[rev-vdW-DF2] one Mg atom filling a single Ir vacancy 3.5 Å beneath the Si-terminated (011) facet of IrSi, axes b < a < c: vertical offset of Mg above the highest atoms of the clean substrate = -3.27 Å, deviation of the magnesium atom from the regular lattice position = 0.25 Å, shortest Mg–Si distance = 2.53 Å, shortest Mg–Ir distance = 2.70 Å, Mg Bader charge = 1.53 e, maximal displacement magnitude among host atoms = 0.36 Å
[rev-vdW-DF2] single Mg-for-Ni substitution 0.2 Å under the mixed Al–Ni termination of NiAl(110), Mg relaxes off the site: vertical offset of Mg above the highest atoms of the clean substrate = 1.01 Å, deviation of the magnesium atom from the regular lattice position = 1.21 Å, shortest Mg–Al distance = 2.79 Å, shortest Mg–Ni distance = 3.02 Å, Mg Bader charge = 1.23 e, maximal displacement magnitude among host atoms = 0.13 Å
[rev-vdW-DF2] single Mg-for-Ir substitution 4.4 Å under the mixed Al–Ir termination of IrAl(110): vertical offset of Mg above the highest atoms of the clean substrate = -4.34 Å, deviation of the magnesium atom from the regular lattice position = 0.09 Å, shortest Mg–Al distance = 2.68 Å, shortest Mg–Ir distance = 2.90 Å, Mg Bader charge = 1.51 e, maximal displacement magnitude among host atoms = 0.13 Å